{"compound": "monolayer of MoS2", "system": "one impact of a neutral 25 eV He atom, incident along the normal, aimed at a point 0.1 Å from the highest Mo atom, on a line that passes 1.77 Å from S at the top and 1.80 Å from S at the top, slab at 0 K, depths below the host's highest atom, negative above it", "method": "r2SCAN molecular dynamics", "remark": "one trajectory, not a mean", "E_kin of the slab at 0.4 fs [eV]": 0.00, "E_kin of the slab at 2.3 fs [eV]": 0.00, "E_kin of the slab at 4.2 fs [eV]": 0.00, "E_kin of the slab at 6.1 fs [eV]": 0.02, "E_kin of the slab at 8.3 fs [eV]": 0.10, "E_kin of the slab at 10.2 fs [eV]": 0.78}